Task: estimate the PBE0-D3(BJ)//ωB97X-D3(BJ) result for the gas-phase ion-pair formation e⁻ + Hf(CH2SiMe3)Cl3 → HfCl3⁻ + CH2SiMe3⁺ (rearranged) + e⁻ (remark: not checked against measurements).
Answer: 0 K thermochemical limit for the reaction 8.69 eV